Simulation summary

PbSi2N4 (R3m)
functional: DFT (LDA)
remark: doubtful: it includes the strain energy of another functional's geometry
ΔE_f: -0.59 eV/atom

N3TaW2 (P-6m2, hexagonal)
functional: DFT-PBE
remark: doubtful: it includes the strain energy of another functional's geometry
ΔE_f: -0.42 eV/atom

HfZr2N3 (P-3m1)
functional: DFT-PBE
ΔE_f: -1.76 eV/atom

C2TiW (R-3m, rhombohedral)
functional: DFT-PBEsol
remark: doubtful: it includes the strain energy of another functional's geometry
ΔE_f: -0.56 eV/atom

Co2W (Fd-3m, cubic)
functional: PET-OMat-S (machine-learned potential)
ΔE_f: 0.02 eV/atom

LaN4Y3 (Pm-3m, cubic)
functional: DFT-PBE
ΔE_f: -1.56 eV/atom

HfZr3C2N2 (Cmmm)
functional: DFT-PBE
ΔE_f: -1.39 eV/atom

Ti7NbC4 (R3m)
functional: DFT-PBEsol
remark: doubtful: it includes the strain energy of another functional's geometry
ΔE_f: -0.68 eV/atom

Mg2TiSn3O10 (Cm)
functional: DFT (LDA)
ΔE_f: -2.49 eV/atom

B2CoFe2Ni (Fmm2, orthorhombic)
functional: PET-OMat-S (machine-learned potential)
ΔE_f: -0.26 eV/atom

AlAs2GaInSb (Pm, monoclinic)
functional: DFT-PBE
remark: doubtful: it includes the strain energy of another functional's geometry
ΔE_f: -0.24 eV/atom

orthorhombic LaScO3 (Pnma)
functional: MACE-MPA-0 (machine-learned potential)
ΔE_f: -3.69 eV/atom